Computed values

Q: What does r²SCAN molecular dynamics give for the recoil ejection of F from the surface of F-modified W(110) (1.2 F nm⁻² added to the bare surface) (kick along the outward normal to the F atom, which has 2 F-W bonds to the surface and is outermost, 0.85 nm² cell at 0 K) (remark: not checked against measurements)?
A: The outward kinetic energy left to the F once it has escaped (estimated after a recoil of 7.454 eV) is 2.31 eV.

Task: estimate the r²SCAN with HSE06 band edges result for the point defect Gd_Al in zinc-blende aluminium arsenide (F-43m) (with the pure elements as reservoirs) (remark: the guest's 4f shell is frozen; not checked against measurements).
Answer: formation energy with Fermi level in mid gap -0.16 eV and most stable charge with Fermi level in mid gap 0.00 e